First-principles data

| crystal | space group | system | theory | remark | result |
|---|---|---|---|---|---|
| In2Ga2AsSb3 (11-20) surface | P3m1 | 11.0 Å thick | r2SCAN+D3(BJ) | - | surface energy 0.44 J/m² |
| Ba2AgZn3Sb4 | C222 | - | DFT-r2SCAN | - | density of states within about 0.4 eV of the Fermi level 0.237 states/eV per atom |
| MgCd2Hg2Te5 (100) surface | Imm2 | 9.2 Å thick | DFT-r2SCAN | - | ionization energy 5.45 eV |
| Pd3Te2 | R32 | (0001) surface, 5.3 Å film | DFT-HSE06 | doubtful: it includes the strain energy of another functional's geometry | surface energy 0.91 J/m² |
| YWC2 | Pnma | B substituting for C (next to 2 W), 1 in 16 | DFT-r2SCAN | - | substitution energy 0.63 eV |
| C6NH6Br3 | P21/m | S_Br center (site 1 of 3), 1 in every 6 substituted | DFT (LDA) | - | net spin moment of the cell 1 μB; largest spin moment on one atom 0.582 μB |
| Cd3HgO4 (010) surface | Pmn21 | 12.7 Å thick | DFT-r2SCAN | - | mean distance to the nearest neighbour 2.147 Å; distance between the film's outermost nuclei 10.79 Å; shortest distance between two atoms 2.084 Å |
| Ti6Ga2Se | Fm-3m | - | WC | doubtful: it includes the strain energy of another functional's geometry | formation energy -0.32 eV per atom |
| La3IrPd2Sn3 | P-62m | - | PET-OMat-S (machine-learned potential) | - | elastic constant C44 43.24 GPa; Poisson's ratio (Hill average) 0.309; longitudinal speed of sound in a polycrystal 3.873 km/s; transverse speed of sound in a polycrystal 2.035 km/s; elastic Debye temperature 234.9 K |
| ScPtAgZn | - | (110) film, ~9 Å thick, outermost Ag replaced by Au | DFT (LDA) | - | work function 4.33 eV |
| In3Ga2AlAs6 | Pm | neutral Vac_In center (site 1 of 3), 24-atom supercell, referenced to the pure elements | DFT-PBEsol | doubtful | formation energy 2.86 eV |
| A15 Ta3Au | Pm-3n | Lu_Au center, 1 in every 8 substituted | HSE12 | - | density of states within about 0.4 eV of the Fermi level 0.691 states/eV per atom |
| Ba2SrBi2 | P-3m1 | - | LMBJ | - | electron effective mass 0.46 electron masses |
| Ag3Cu (0001) surface | P63/mmc | 9.1 Å thick | WC | - | density of states within about 0.2 eV of the Fermi level 0.194 states/eV per atom |
| Pd3AsSe (001) surface | C2/m | 12.8 Å thick | DFT-r2SCAN | - | work function 4.98 eV |
| MnPt4Pd3 | I4/mmm | neutral Pt_Mn center, 32-atom supercell, referenced to the pure elements | DFT-HSE06 | doubtful: it includes the strain energy of another functional's geometry | formation energy 2.19 eV |